Computed values

crystal & case & method & remark & result \\
\hline
rutile TiO2 with 1 Mg for Ti and 1 O vacancy in 8 formula units & lowest arrangement found, (101) film clamped to the lattice of MoO2, space group P1, the ideal rutile cell's axes & GGA-PBEsol & not checked against measurements; for one orientation of the dopants; undoped rutile TiO2 comes out much too soft; includes local shifts around the defects & mean polar off-centring of titanium along the a axis 0.012 Å; mean polar displacement Δ_Ti along b 0.019 Å; average Ti polar off-centering along c 0.084 Å \\
Ba-alloyed SrTiO3 perovskite with 3 Ba on the Sr sublattice per 8 formula units & monoclinic Cm, one special quasirandom structure, stress-free, pseudocubic axes a ≤ b ≤ c & r²SCAN+rVV10 & not checked against measurements; omits the quantum motion that keeps real SrTiO3 non-polar; includes local shifts around the defects & mean polar off-centring of titanium along the a axis 0.066 Å; mean polar displacement Δ_Ti along b 0.067 Å; average Ti polar off-centering along c 0.067 Å \\
Ruddlesden-Popper Sr3Ti2O7 with 1 Sr replaced by K and 1 Ti replaced by Ta per 2 formula units & lowest arrangement found, stress-free, space group Amm2, the ideal Ruddlesden-Popper cell's axes a ≤ b & r²SCAN+rVV10 & not checked against measurements; includes local shifts around the defects & mean polar off-centring of titanium along the a axis 0.000 Å; mean polar displacement Δ_Ti along b 0.000 Å; average Ti polar off-centering along c 0.020 Å \\
rutile-type TiO2 with 1 Be and 2 Ta substituted on the Ti sublattice per 8-formula-unit cell & lowest in energy of the arrangements tried, relaxed to σij = 0, Cm space group, indexed on the ideal rutile cell with a ≤ b & LDA & not checked against measurements; the rutile cell is partly reconstructed; undoped rutile TiO2 comes out much too soft; includes local shifts around the defects & mean polar off-centring of titanium along the a axis 0.035 Å; mean polar displacement Δ_Ti along b 0.014 Å; average Ti polar off-centering along c 0.000 Å \\
perovskite cell of 8 SrTiO3 units with co-substitution of 4 Sr by Y and 4 Ti by Al & one special quasirandom structure, stress-free, space group P1, pseudo-cubic axes ordered a ≤ b ≤ c & GGA-PBEsol & not checked against measurements; omits the quantum motion that keeps real SrTiO3 non-polar; includes local shifts around the defects & mean polar off-centring of titanium along the a axis 0.007 Å; mean polar displacement Δ_Ti along b 0.005 Å; average Ti polar off-centering along c 0.015 Å \\
(110)-oriented TiO2/SiO2 superlattice in the rutile structure & 1 and 1 cation planes in turn, stress-free, space group Pmm2, the ideal rutile cell's axes a ≤ b & GGA-PBEsol & not checked against measurements; undoped rutile TiO2 comes out much too soft & mean polar off-centring of titanium along the a axis 0.000 Å; mean polar displacement Δ_Ti along b 0.000 Å; average Ti polar off-centering along c 0.061 Å \\
anatase cell of 16 TiO2 units with aluminum replacing 1 of the titanium atoms and 1 H in the interstices & most stable of the configurations tested, unstressed, P1 space group, axes in the ideal anatase setting with a ≤ b & GGA-PBEsol & not checked against measurements; includes local shifts around the defects & mean polar off-centring of titanium along the a axis 0.009 Å; mean polar displacement Δ_Ti along b 0.009 Å; average Ti polar off-centering along c 0.017 Å; ionic polarisation (point-charge model, formal valences) 2.7 μC/cm2 \\
perovskite-structured SrTiO3 & (001) epilayer on SrVO3 with no strain relaxation, I4cm structure, pseudocubic coordinates with a ≤ b & r²SCAN+rVV10 & not checked against measurements; omits the quantum motion that keeps real SrTiO3 non-polar & mean polar off-centring of titanium along the a axis 0.000 Å; mean polar displacement Δ_Ti along b 0.000 Å; average Ti polar off-centering along c 0.110 Å \\
perovskite CaTiO3 with 2 La for Ca and 2 Sc for Ti in 8 formula units & one quasi-random cell, stress-free, space group P1, pseudocubic axes a ≤ b ≤ c & r²SCAN+rVV10 & not checked against measurements; the perovskite cell's tilts and polarity may come from its cation order; functionals disagree on how polar it is; includes local shifts around the defects & mean polar off-centring of titanium along the a axis 0.030 Å; mean polar displacement Δ_Ti along b 0.004 Å; average Ti polar off-centering along c 0.042 Å \\
SrTiO3 perovskite (2 N_O + 1 O vacancy per 4 f.u.) & most favorable arrangement found, cell and ions relaxed, space group P1, referred to pseudo-cubic axes a ≤ b ≤ c & GGA-PBEsol & not checked against measurements; omits the quantum motion that keeps real SrTiO3 non-polar; includes local shifts around the defects & mean polar off-centring of titanium along the a axis 0.003 Å; mean polar displacement Δ_Ti along b 0.087 Å; average Ti polar off-centering along c 0.024 Å \\
anatase cell of 8 TiO2 units with lanthanum replacing 1 of the titanium atoms and 1 H in the interstices & most stable of the configurations tested, unstressed, P1 space group, axes in the ideal anatase setting with a ≤ b & LDA & not checked against measurements; includes local shifts around the defects & mean polar off-centring of titanium along the a axis 0.036 Å; mean polar displacement Δ_Ti along b 0.032 Å; average Ti polar off-centering along c 0.060 Å \\
Ga-substituted rutile TiO2 (8-f.u. supercell, 2 Ga_Ti, 1 oxygen vacancy) & most energetically favorable configuration examined, (101) film epitaxially constrained to the RuO2 lattice, symmetry P1, ideal rutile parent-cell axes & LDA & not checked against measurements; for one orientation of the dopants; undoped rutile TiO2 comes out much too soft; includes local shifts around the defects & mean polar off-centring of titanium along the a axis 0.050 Å; mean polar displacement Δ_Ti along b 0.056 Å; average Ti polar off-centering along c 0.066 Å; ionic polarisation (point-charge model, formal valences) 10.9 μC/cm2 \\
perovskite BaTiO3 & (111) film clamped to the lattice of SrRuO3, space group R3m, pseudocubic axes a ≤ b ≤ c & LDA & not checked against measurements & mean polar off-centring of titanium along the a axis 0.047 Å; mean polar displacement Δ_Ti along b 0.049 Å; average Ti polar off-centering along c 0.049 Å \\
anatase TiO2 supercell of 12 formula units with 2 Ti replaced by B and 1 O vacancy & most stable of the configurations tested, unstressed, P1 space group, axes in the ideal anatase setting with a ≤ b & LDA & not checked against measurements; an anion lies between two sites, so this means little; includes local shifts around the defects & mean polar off-centring of titanium along the a axis 0.006 Å; mean polar displacement Δ_Ti along b 0.011 Å; average Ti polar off-centering along c 0.045 Å; ionic polarisation (point-charge model, formal valences) 27.4 μC/cm2 \\
anatase cell of 16 TiO2 units with yttrium replacing 1 of the titanium atoms and 1 H in the interstices & most stable configuration found, fully relaxed, Pm symmetry, ideal anatase axes, a ≤ b & r²SCAN+rVV10 & not checked against measurements; includes local shifts around the defects & mean polar off-centring of titanium along the a axis 0.000 Å; mean polar displacement Δ_Ti along b 0.006 Å; average Ti polar off-centering along c 0.005 Å; ionic polarisation (point-charge model, formal valences) 0.2 μC/cm2 \\
SrTiO3 perovskite (2 Y_Sr + 1 Sr vacancy per 4 f.u.) & min-energy config. found, stress = 0, SG Pm, axes apc ≤ bpc ≤ cpc & r²SCAN+rVV10 & not checked against measurements; omits the quantum motion that keeps real SrTiO3 non-polar; includes local shifts around the defects & mean polar off-centring of titanium along the a axis 0.042 Å; mean polar displacement Δ_Ti along b 0.142 Å; average Ti polar off-centering along c 0.000 Å \\